First-principles data

[RPBE-D3(0) on r2SCAN+rVV10 geometries] isolated O2 molecule on free-standing 1L h-BN with a 4-atom pore formed by removing one N and its three nearest neighbours, whose 6 rim atoms are each bonded to one H (remark: r2SCAN+rVV10 missed its lab check on the few such cases measured; partly strain, at r2SCAN+rVV10's lattice constant): saddle-point energy for passage through the sheet, referenced to the gas phase = 0.96 eV, E_a for membrane permeation (from the physisorbed state) = 1.08 eV